Simulation summary

crystal  symmetry  system  functional  remark  result
BaIrNiAu  R3m  -  r²SCAN  -  volume 23.0 Å³/atom
CaO<sub>3</sub>  Aea2  +1.5% biaxial strain in the (001) plane  AK13  -  mean electronic relative permittivity 2.722; long-wavelength refractive index (mean over directions) 1.650
Fe<sub>5</sub>NiGa<sub>2</sub>  I4/mmm  -3% biaxial strain in the (100) plane, other dimensions held  CHGNet 0.3.0 (machine-learned potential)  -  energy relative to the unstrained cell 17.82 meV/atom; mean in-plane stress, positive in tension -8.405 GPa
Hf<sub>2</sub>ZrTiSe<sub>8</sub>  C2/m  -  vdW-DF-C09  doubtful: it includes the strain energy of another functional's geometry  formation energy -1.34 eV/atom